Q: What does r2SCAN+U shifted to the HSE06 gap give for Ba2AlV2F11 [P32]?
A: The E_onset (direct absorption, α = 1/μm) is 5.21 eV, the calculated absorption onset relative to the band gap is 1.40 eV, the E_onset (direct absorption, α = 10/μm) is 9.50 eV, the direct optical absorption coefficient α at λ = 589 nm is 0.00 per μm and the ideal solar cell efficiency for a 0.5 μm thick absorber with direct absorption only is 0.0 %.

Task: estimate the r2SCAN+rVV10 result for CsBi [P21/c].
Answer: mean net atomic charge of Cs from Bader analysis 0.69 e and mean net atomic charge of Bi from Bader analysis -0.69 e

Task: estimate the r2SCAN+SOC result for KUSbO6 [Ima2].
Answer: hole-band spin splitting 0.00 meV and CB spin splitting 2 meV

Q: What does r2SCAN give for La2MgRh4As3 [P-4m2]?
A: The reflectance dip wavelength is 700 nm and the reflectivity at the dip is 44 %.

Task: estimate the r2SCAN result for SrAg4In8 [I4/mmm].
Answer: nearest-neighbour Ag–In distance 2.94 Å, shortest In–In distance 3.08 Å and nearest-neighbour Sr–In distance 3.50 Å

Q: What does HSE06 give for RbMnPS4 [I4/mcm]?
A: The calculated E_gap is 2.44 eV.

Q: What does r2SCAN give for Ti2CrNiIr2Ga2 [P-4m2]?
A: The calculated density is 11 g cm⁻³.

Task: estimate the r2SCAN result for Th3AuC [Cmcm].
Answer: nearest-neighbour Th–C distance 2.57 Å and nearest-neighbour Th–Au distance 3.15 Å

Task: estimate the r2SCAN result for G-phase Ta6Co16Ge7.
Answer: DOS at the Fermi level (SOC included) 0.55 per eV per atom

Task: estimate the r2SCAN result for Ca3Pd4Ge4 [Immm].
Answer: Bader volume averaged over Ca sites 14.1 Å³, Bader volume averaged over Pd sites 23.5 Å³ and Bader volume averaged over Ge sites 21.9 Å³

Q: What does r2SCAN give for Mg6Sb2PN [Fm-3m]?
A: The electron effective mass m* is 0.26 m0.

Q: What does r2SCAN give for Li4BiCuO6 [C2]?
A: The electron effective mass m* is 11.00 m0.